Calculated properties

1. tetragonal Cu4TiS4 in No. 121: DFT (r2SCAN) shear modulus 39.7 GPa, Young's modulus 103 GPa, Poisson ratio 0.29, density 4.62 g/cm³, hydrostatic bulk modulus 83.5 GPa, universal anisotropy index 0.18
2. triclinic C12H8Ag3N3O7 in No. 2: r2SCAN+rVV10 shear modulus 10.4 GPa, Young's modulus 27.6 GPa, Poisson ratio 0.33, density 2.92 g/cm³, hydrostatic bulk modulus 18.4 GPa, universal anisotropy index 9.1
3. monoclinic C10H10F4N3NbO in No. 9: r2SCAN+rVV10 shear modulus 8.8 GPa, Young's modulus 23.1 GPa, Poisson ratio 0.31, density 2.10 g/cm³, hydrostatic bulk modulus 18.0 GPa, universal anisotropy index 2.5
4. tetragonal Pt5CuSi in No. 123: DFT (r2SCAN) shear modulus 75.3 GPa, Young's modulus 204 GPa, Poisson ratio 0.35, density 16.9 g/cm³, hydrostatic bulk modulus 230 GPa, universal anisotropy index 0.49
5. hexagonal ErRhSn in No. 189: DFT (r2SCAN) shear modulus 47.9 GPa, Young's modulus 127 GPa, Poisson ratio 0.32, density 10.6 g/cm³, hydrostatic bulk modulus 120 GPa, universal anisotropy index 0.46
6. Mg2MnPd9 in P4/mmm: DFT (r2SCAN) shear modulus 45.0 GPa, Young's modulus 123 GPa, Poisson ratio 0.36, density 9.75 g/cm³, hydrostatic bulk modulus 148 GPa, universal anisotropy index 1.8
7. hexagonal Ba3Sr3Sb2N2 in No. 194: r2SCAN+rVV10 shear modulus 32.8 GPa, Young's modulus 77.7 GPa, Poisson ratio 0.19, density 5.24 g/cm³, hydrostatic bulk modulus 41.2 GPa, universal anisotropy index 0.02
8. tetragonal SrAg2MnS4 in No. 121: DFT (r2SCAN) shear modulus 14.8 GPa, Young's modulus 40.4 GPa, Poisson ratio 0.36, density 4.65 g/cm³, hydrostatic bulk modulus 38.1 GPa, universal anisotropy index 1.5
9. orthorhombic LaFe2B6 in No. 71: DFT (r2SCAN) shear modulus 173 GPa, Young's modulus 400 GPa, Poisson ratio 0.16, density 6.17 g/cm³, hydrostatic bulk modulus 191 GPa, universal anisotropy index 0.22
10. SrCo4Al8 in I4/mmm: DFT (r2SCAN) shear modulus 84.6 GPa, Young's modulus 204 GPa, Poisson ratio 0.21, density 4.69 g/cm³, hydrostatic bulk modulus 115 GPa, universal anisotropy index 0.18
11. SrRuSi2 in P21/m: DFT (r2SCAN) shear modulus 58.8 GPa, Young's modulus 149 GPa, Poisson ratio 0.27, density 5.28 g/cm³, hydrostatic bulk modulus 106 GPa, universal anisotropy index 0.28
12. cubic Ni4BiSb12 in No. 204: DFT (r2SCAN) shear modulus 35.6 GPa, Young's modulus 93.1 GPa, Poisson ratio 0.31, density 7.97 g/cm³, hydrostatic bulk modulus 80.7 GPa, universal anisotropy index 0.47